Calculated properties

## amorphous InGaZnO4 (cooled at 3 K/ps), In atom (bonded to 5 O at 2.07 to 2.16 Å), defect-free, quenched sample 2
r2SCAN with semicore states results
remark: such values missed their lab check, which had only other elements; a learned potential made the glass
quadrupole coupling C_Q of ¹¹⁵In: 173 MHz